Computed values

formula  system  theory  remark  result
amorphous HfO2 with 6.7 OH per nm², carrying the product of O-H* + Mo(NMe2)4 → O-Mo(NMe2)3* + HNMe2  reaction Mo(NMe2)3* + H2 → MoH(NMe2)2* + HNMe2, 1.19 nm² cell, gas at 10 Pa  transition-state theory on r2SCAN+rVV10  not checked against measurements; one patch of a glass that a learned potential made; the precursor's own reaction is doubtful  log10 of the site-normalized net reaction rate in s⁻¹ at 150 °C, with competing channels neglected -4.8; log10 of the site-normalized net reaction rate in s⁻¹ at 250 °C, with competing channels neglected -3.4; log10 of the site-normalized net reaction rate in s⁻¹ at 350 °C, with competing channels neglected -2.4; log10 of the site-normalized net reaction rate in s⁻¹ at 450 °C, with competing channels neglected -1.7
clean (111) facet of Cu  reaction [C4H9S]* + Ta(NtBu)(NMe2)3 → NMe2* + [C4H9S]Ta(NtBu)(NMe2)2* (Ta(NtBu)(NMe2)3 = (tert-butylimido)tris(dimethylamido)tantalum) at a full inhibitor layer of butanethiol (bound by BuSH → C4H9S* + ½ H2; 6.1 per nm²), less one molecule per cell,, 1.48 nm² cell, gas at 10 Pa  transition-state theory on r2SCAN+rVV10  not checked against measurements; a higher saddle may lie on the way; a product has no bond to the surface, and might desorb; a surface atom is drawn up, over an unknown barrier; an inhibitor lifts off the surface, over an unknown barrier; an unconfirmed saddle; includes a rearrangement of the surface; the product can fall back, so it assumes a further step that takes 1 s; the top may be a constrained point on the way into the layer; with estimated vibrations  log10 of the site-normalized net reaction rate in s⁻¹ at 150 °C, with competing channels neglected -40.2; log10 of the site-normalized net reaction rate in s⁻¹ at 250 °C, with competing channels neglected -35.6; log10 of the site-normalized net reaction rate in s⁻¹ at 350 °C, with competing channels neglected -32.4
a-SiO<sub>2</sub> with a surface OH coverage of 4.1 per nm²  reaction C7H5O2* + H* → PhCOOH at a full inhibitor layer of benzoic acid (bound by PhCOOH + OH* → C7H5O2* + H2O; 3.4 per nm²), 1.45 nm² cell  transition-state theory on rev-vdW-DF2//r2SCAN+rVV10  r2SCAN+rVV10 missed its lab check on layers' densities and losses; an unconfirmed saddle; one patch of a glass that a learned potential made; the loss may only thin the layer; the slab has a lower form; with estimated vibrations  log10 of the site-normalized net reaction rate in s⁻¹ at 150 °C, with competing channels neglected 1.5; log10 of the site-normalized net reaction rate in s⁻¹ at 250 °C, with competing channels neglected 4.8; log10 of the site-normalized net reaction rate in s⁻¹ at 350 °C, with competing channels neglected 6.7; log10 of the site-normalized net reaction rate in s⁻¹ at 450 °C, with competing channels neglected 7.9
clean (110) facet of W  reaction [C3H5O]* + HfCl4 → Cl* + [C3H5O]HfCl3 at a full inhibitor layer of acetone (bound by acetone → C3H5O* + ½ H2; 4.7 per nm²), 1.48 nm² cell, gas at 10 Pa  transition-state theory on r2SCAN+rVV10  not checked against measurements; from a constrained structure, not a true saddle; the top may be a constrained point on the way into the layer; with estimated vibrations  log10 of the site-normalized net reaction rate in s⁻¹ at 150 °C, with competing channels neglected 3.0; log10 of the site-normalized net reaction rate in s⁻¹ at 250 °C, with competing channels neglected 2.2; log10 of the site-normalized net reaction rate in s⁻¹ at 350 °C, with competing channels neglected 1.7
bare TiN(100) slab  reaction Mo(CO)6 → Mo(CO)5* + CO* at a full inhibitor layer of (dimethylamino)dimethyl(octyl)silane (bound by SiMe2(nOct)(NMe2) → SiC12H28N* + ½ H2; 1.1 per nm²), 1.78 nm² cell, gas at 10 Pa  transition-state theory on optB88-vdW//r2SCAN+rVV10  not checked against measurements; from a constrained structure, not a true saddle; its electronic state is in doubt; the product can fall back, so it assumes a further step that takes 1 s; with estimated vibrations  log10 of the site-normalized net reaction rate in s⁻¹ at 150 °C, with competing channels neglected -5.5; log10 of the site-normalized net reaction rate in s⁻¹ at 250 °C, with competing channels neglected -7.5; log10 of the site-normalized net reaction rate in s⁻¹ at 350 °C, with competing channels neglected -8.8
clean (0001) facet of Ru  reaction Co(CO)3(NO) → Co(CO)2(NO)* + CO* at a full inhibitor layer of (dimethylamino)trimethylsilane (bound by SiMe3(NMe2) → SiC5H14N* + ½ H2; 1.9 per nm²), 1.57 nm² cell, gas at 10 Pa  transition-state theory on r2SCAN+rVV10  not checked against measurements; from a constrained structure, not a true saddle; the inhibitors move aside, over an unknown barrier; the top may be a constrained point on the way into the layer; with estimated vibrations  log10 of the site-normalized net reaction rate in s⁻¹ at 150 °C, with competing channels neglected -3.4; log10 of the site-normalized net reaction rate in s⁻¹ at 250 °C, with competing channels neglected -3.2; log10 of the site-normalized net reaction rate in s⁻¹ at 350 °C, with competing channels neglected -3.0